1. La6Ni2Al [Immm]: r2SCAN ΔHf -0.25 eV atom⁻¹
2. PtCuTe4 [P2/m, #10]: r²SCAN+rVV10 ΔHf -0.16 eV atom⁻¹
3. RhBa2C2 [P-3m1, #164]: r2SCAN ΔHf -0.28 eV atom⁻¹
4. LiGaCl4 [I-4]: r²SCAN+rVV10 ΔHf -1.66 eV atom⁻¹
5. Zr2S [Pnma, #62]: r2SCAN ΔHf -1.22 eV atom⁻¹
6. SnSc2MnO6 [R3, #146]: r²SCAN+U ΔHf -2.93 eV atom⁻¹
7. Au2AgCuSc4 [R-3m, #166]: r2SCAN ΔHf -0.57 eV atom⁻¹
8. PdTiBaAs2 [I-4m2, #119]: r2SCAN ΔHf -1.13 eV atom⁻¹
9. Rb2GeCl2F4 [C2/m, #12]: r2SCAN ΔHf -2.49 eV atom⁻¹
10. ThCe2Rb3S6 [C2/m, #12]: r²SCAN+rVV10 ΔHf -2.06 eV atom⁻¹
11. AlCu2RuSc4 [R-3m, #166]: r2SCAN ΔHf -0.43 eV atom⁻¹
12. Cs2TlPaF8 [I-4m2]: r2SCAN ΔHf -3.44 eV atom⁻¹
13. NiScLiSi [F-43m, #216]: r2SCAN ΔHf -0.66 eV atom⁻¹
14. Y4CuSe2S [P2/m]: r2SCAN ΔHf -1.64 eV atom⁻¹
15. Bi2Zn2Ba [Pnma, #62]: r²SCAN+rVV10 ΔHf -0.49 eV atom⁻¹
16. Ba4Ru3NbO12 [R-3m]: r2SCAN ΔHf -2.38 eV atom⁻¹
17. CeFr3F6 [C2/m, #12]: r²SCAN+U ΔHf -3.48 eV atom⁻¹
18. In7Mg5Sr [Imm2, #44]: r2SCAN ΔHf -0.22 eV atom⁻¹
19. ReHg2Br8 [C2/m, #12]: r²SCAN+rVV10 ΔHf -0.46 eV atom⁻¹
20. TlCoCrCl6 [C2]: r²SCAN+U+rVV10 ΔHf -1.23 eV atom⁻¹
21. Ba6AsSe3S2 [C2/m, #12]: r²SCAN+rVV10 ΔHf -2.15 eV atom⁻¹
22. ReCsO2F4 [P-42_1m, #113]: r²SCAN+rVV10 ΔHf -2.44 eV atom⁻¹
23. Li2PHSe4 [Pmn2_1, #31]: r2SCAN ΔHf -0.58 eV atom⁻¹
24. Rb3AcNp2S6 [C2/m]: r²SCAN+rVV10 ΔHf -2.00 eV atom⁻¹